Calculated properties

[SevenNet-l3i5 (machine-learned potential)] NiInSb (space group F-43m), (110) surface, 6.6 Å thick layer: surface energy = 0.6 J/m2
[HISS] Zn2Au2Pd5 (space group C2/m), (010) surface, 4.0 Å thick layer: calculated band gap = 0.0 eV
[BEEF-vdW] Al2Rh4FeMn (space group P4/mmm), cobalt atom occupying a manganese lattice site, 1/4 substitution (remark: doubtful: it includes the strain energy of another functional's geometry): substitution energy = 0.9 eV
[r²SCAN] Pd3V (space group P6_3/mmc), (0001) surface, 6.6 Å thick layer: surface energy = 1.6 J/m2
[vdW-DF3-opt2] Mg2NiCu3 (space group R-3m), Ca substituting for Mg, 1 in 8: density of states within about 0.4 eV of the Fermi level = 0.392 states/eV per atom
[PBEsol] ZrHf2N (space group Cmmm), carbon atom occupying a nitrogen lattice site, 1/9 substitution: density of states within about 0.4 eV of the Fermi level = 0.558 states/eV per atom
[r²SCAN+D3(BJ)] ordered BaIn3.5Al0.5 (space group P-4m2), neutral antisite indium on the aluminum sublattice, 40 atoms/cell: density of states within about 0.4 eV of the Fermi level = 0.259 states/eV per atom
[vdW-DF3-opt1] PbCa2I6 (space group P-31m), two-dimensional crystal, 1L: electron effective mass = 0.77 m_e